Simulation summary

Ru(acac)3 adsorbed on Ru(10-15), acac: acetylacetonate
functional: optB88-vdW//rev-vdW-DF2
remark: the same calculation in rev-vdW-DF2 missed its lab check on binding energies
adsorption Gibbs free energy ΔG$_{ads}$(T, p) at T = 200 °C and p = 10 Pa, harmonic approximation: -3.89 eV
adsorption Gibbs free energy ΔG$_{ads}$(T, p) at T = 300 °C and p = 10 Pa, harmonic approximation: -3.51 eV
adsorption Gibbs free energy ΔG$_{ads}$(T, p) at T = 400 °C and p = 10 Pa, harmonic approximation: -3.13 eV

C$_2$H$_6$ adsorbate on Mo(111)
functional: r2SCAN+rVV10//rev-vdW-DF2
remark: the same calculation in rev-vdW-DF2 missed its lab check on binding energies
adsorption Gibbs free energy ΔG$_{ads}$(T, p) at T = 200 °C and p = 10 Pa, harmonic approximation: 0.59 eV
adsorption Gibbs free energy ΔG$_{ads}$(T, p) at T = 300 °C and p = 10 Pa, harmonic approximation: 0.79 eV
adsorption Gibbs free energy ΔG$_{ads}$(T, p) at T = 400 °C and p = 10 Pa, harmonic approximation: 0.99 eV